First-principles data

BaCaRh₄In₂ (P2/m, No. 10) by PET-OMat-S (machine-learned potential) => shear modulus (VRH average) 22.71 GPa, E_Hill 60.50 GPa, Poisson's ratio (Voigt–Reuss–Hill average) 0.332, aggregate compressional wave velocity V_P 3.650 km/s, isotropic aggregate V_S 1.830 km/s, Debye temperature Θ_D from the average sound velocity 208.8 K